DFT results

r²SCAN predicts that a Zn atom (bonded to 4 O; 3.23 Å from the defect) at interstitial H (charge -1; as H on metal; nearest metals In at 1.9 Å, In at 1.9 Å, Ga at 2.8 Å, Ga at 2.8 Å and Zn at 3.2 Å) in amorphous InGaZnO₄ (a-InGaZnO₄) (remark: not checked against measurements; a learned potential made the glass; usually not the lowest form at this charge; includes a lasting rearrangement of the glass; without the cell's charged background, about 0.2 eV higher per unit of positive charge; with the core hole its sign may differ) has an initial-state Zn 1s core-level binding energy shift relative to the Zn average in the defect-free film of 0.23 eV and an initial-state ΔBE(Zn 1s) vs. the same atom without the defect of 0.10 eV.